Calculated properties

Task: estimate the GFN1-xTB (tight binding) result for Ga₅PAs₄ (I4̄m2) ((001) plane strained biaxially by +1.6%).
Answer: wavenumber of the lowest-lying optical phonon at the Brillouin zone centre (negative if imaginary) 52.52 cm-1